1. polar o-phase (Pca21) Hf0.5Zr0.5O2 (111) layer between two grounded Rh (111) contacts, 6 cation planes thick, ordered alloy, fcc Rh strained to fit the film, abrupt single-domain model, polarization counted from cubic fluorite, with 1 O added for each outermost cation at its top interface, polarized toward the top interface: LDA on r2SCAN+rVV10 geometries (remark: not checked against measurements) through-thickness electric field in the film (positive along P, negative against it) 4.5 MV/cm
2. 8-cation-layer unsupported (100) slab of anatase TiO2 (space group I41/amd), p(2×1), both faces with 2 O replaced by 2 Cl apiece, per 72 Å² cell: LDA on r2SCAN+rVV10 geometries (remark: not checked against measurements) surface energy per unit area (mean of both faces, relative to the crystal and free HCl and H2O at 0 K) 0.36 J/m^2, ΔE per O → 2 Cl exchange vs. the bare slab (HCl in, H2O out, negative if favorable) -1.233 eV, size of the vacuum-level shift from one face to the other 0.00 eV
3. amorphous SiO2 (OH/Si = 1/6, modeled as Si36O75H6), reaction Si-OH + H2S → Si-SH + H2O of one molecule with one Si-OH bond, single site chosen for low TS energy, bond length: 1.61 Å, attacked Si coordination: 4 O, leaving O coordination: 1 H + 1 Si, bond angle at that O: 125°: transition-state theory on r2SCAN+rVV10 (remark: not checked against measurements; the glass is a bond-switching model; the highest of 2 saddles; no tunnelling or back reaction) base-10 logarithm of the ZPE-inclusive rate prefactor in s⁻¹ at 900 °C 12.2
4. phosphorus occupying one sulfur site in a single layer of 2H-MoS2 in vacuum with both in-plane lattice constants reduced by 2%: HSE06 (remark: not checked against measurements) formation energy when neutral (from black P and α-S) 2.22 eV
5. gaseous SeH(hmds), name: (bis(trimethylsilyl)amido)hydridoselenium: ωB97M-V//ωB97X-D3(BJ) N 2p AO contribution to the excess-electron MO (optimized anion) 52 %, Se 4p AO contribution to the excess-electron MO (optimized anion) 32 %, C 2p AO contribution to the excess-electron MO (optimized anion) 6 %, RMS orbital radius of the additional electron in the relaxed negative ion 2.1 Å
6. HfZrO4 (Pc), Ta on Hf's site, polar orthorhombic phase, Hf and Zr in alternate (001) planes, charge 0, spin 1/2, about C1 symmetry, nucleus: O with 1 Hf at 2.12 Å, 2 Zr at 2.15 to 2.24 Å and 1 Ta at 2.23 Å, 2.23 Å from the atom with the most spin: DD-PBE0 on HSE06 geometries Fermi contact hyperfine coupling a_iso of ¹⁷O 0.21 MHz, A_dip(¹⁷O) (A∥ = A_iso + 2A_dip) -3.26 MHz, oxygen-17 quadrupole coupling constant (QCC) 0.70 MHz, integrated spin magnetization in the atom's Voronoi volume 0.034 electrons
7. MoS2 (2H polytype, P63/mmc) containing 3.7×10²⁰ O atoms per cm³ on 1% of its S lattice sites, periodically doped bulk layered solid, neutral dopants, cell held at the pristine r2SCAN+rVV10 size and shape, no spin-orbit interaction: TASK on r2SCAN+rVV10 geometries (remark: not checked against measurements) v_doped/v_undoped (conduction band velocity, supercell folding corrected, at the filling level for one electron per dopant) 1.02, Bloch character of the unfolded conduction band at the filling level for one electron per dopant atom 81 %, projection of the conduction band onto O atoms at the Fermi energy for one electron per dopant atom 0.2 %, projected weight of the undoped conduction band on the atom to be replaced, at the level one electron per dopant would reach 0.3 %
8. Si–O bond cleavage in SiF3-OTi(OH)3 (titanium silicate cluster model) by OH⁻ in aqueous solution, 3 additional explicit H₂O, etchant at 1 mol L⁻¹, associative reaction path: r2SCAN-D4/SMD//B3LYP-D4 (remark: this method missed its lab check; in ωB97M-V/SMD it lies below a neighboring minimum, so is no barrier from that side; includes the metal's uptake of water; the metal may hold too few waters; forms with a further bridge, which can be much lower, were left out) free energy of the third activated complex (H transfer) relative to the sum of the individual reactant free energies at 25 °C -49.0 kJ mol⁻¹